{"formula": "Zn(C2H5)2F on Ru(0001)", "xc": "rev-vdW-DF2", "remark": "some starts fell apart, so it may be short-lived", "shortest interfacial Zn–Ru bond, adsorbate Zn to surface Ru [angstrom]": 2.50, "shortest interfacial C–Ru bond, adsorbate C to surface Ru [angstrom]": 2.35, "shortest interfacial F–Ru bond, adsorbate F to surface Ru [angstrom]": 2.22, "d_max(Zn-C) within the adsorbate [angstrom]": 2.18, "d_C–C of the adsorbed species [angstrom]": 1.52, "zinc–fluorine bond length in the adsorbate [angstrom]": 1.94}
{"formula": "ZnMe2 adsorbed on bare RuAl(110)", "case": "coverage 1.00 per nm², intact", "xc": "r2SCAN+rVV10", "remark": "at best metastable, as a reacted form is lower in r2SCAN+rVV10", "closest bonding distance of adsorbate Zn to surface Ru [angstrom]": 2.50, "largest Δr(Zn–C) upon adsorption [angstrom]": 0.080}